Calculated properties

When W2Ru2Cu3Ni in Fmmm is calculated with r2SCAN+rVV10, the density of states within about 0.4 eV of the Fermi level is 0.705 states/eV per atom.
We ran optB88-vdW on AgAlSnTe4 in I-4 and found that its mean electron effective mass is 0.39 electron masses.
We ran TASK on PbS3 in P21/m (at 1.5 GPa) and found that its onset of strong absorption (10 per μm) is 1.208 eV, its reflectance at 589 nm is 38.87 %, its refractive index at 589 nm is 3.316, its extinction coefficient at 589 nm is 1.752, its refractive index at 193 nm is 1.960 and its extinction coefficient at 193 nm is 1.594.
When CCl2F3I in Cmce is calculated with HSE06+D3, the computed smallest direct gap is 3.528 eV and the hole mass (harmonic mean over directions) is 1.597 m_e.